Calculated properties

orthorhombic ordered Ga0.8Al0.2As(100) surface (Imm2, no. 44), thickness t = 4.0 Å | r2SCAN meta-GGA | mean nearest-neighbor separation: 2.388 angstrom | slab thickness between the outermost nuclei: 2.479 angstrom | shortest interatomic distance: 2.385 angstrom
monoclinic K2Zn3O4 (C2/c, no. 15), O-site N (site 1 of 2), 1 of 16 replaced | HSE06 hybrid DFT (remark: doubtful: it includes the strain energy of another functional's geometry) | substitution energy E_sub: 4.74 eV
monoclinic Zn2WO4 (C2/c, no. 15), O-site S (3-fold site), 1 of 16 replaced | r2SCAN meta-GGA | substitution energy E_sub: 3.41 eV
monoclinic HfTaVSi6 (P2, no. 3), Ta-site Nb, 1 of 4 replaced | MACE-MPA-0 (machine-learned potential) | substitution energy E_sub: -0.20 eV
rhombohedral MgY2HfO6 (R3, no. 146), neutral Y-on-Hf antisite, 40-atom simulation cell | r2SCAN meta-GGA | net magnetic moment of the simulation cell (spin only): 1 μB | highest spin moment of any atom: 0.136 μB
rhombohedral Mg2InCr3S8 (R-3m, no. 166), Cr-site Ni, 1 of 6 replaced | r2SCAN meta-GGA (remark: not the ground state) | a: 7.245 angstrom | c-axis lattice parameter: 18.07 angstrom | avg. dopant–NN distance (6 neighbors): 2.405 angstrom | relative change in volume per atom: -0.775 %
tetragonal ordered Sc0.625Al0.375N (P4mm, no. 99), neutral vacant N site (site 5 of 6), 32-atom supercell, referenced to the pure elements | rSCAN (remark: doubtful: it includes the strain energy of another functional's geometry) | energy of formation: 4.41 eV
trigonal ordered TaW0.5Mo0.5S4 (P3m1, no. 156) | r2SCAN meta-GGA | N(E) within ~0.4 eV of E_F: 0.317 states/eV per atom
orthorhombic Co3IrAlGa3 (Pmmm, no. 47) | PET-OMat-S (machine-learned potential) | mean atomic volume: 12.6 Å^3/atom
hexagonal HfRhGe(10-10) surface (P-62m, no. 189), thickness t = 11.3 Å | GGA-PBEsol | work function Φ: 4.02 eV
orthorhombic Ga4NPAs2 (Amm2, no. 38), neutral As-on-Ga antisite (next to 2 As and 2 P), 32-atom supercell, referenced to the pure elements | DFT-LDA (remark: doubtful: it includes the strain energy of another functional's geometry) | energy of formation: 1.18 eV
orthorhombic Nb12Pd3In (Pmmm, no. 47), neutral vacant Nb site (site 4 of 5), 32-atom simulation cell | r2SCAN meta-GGA | N(E) within ~0.4 eV of E_F: 0.999 states/eV per atom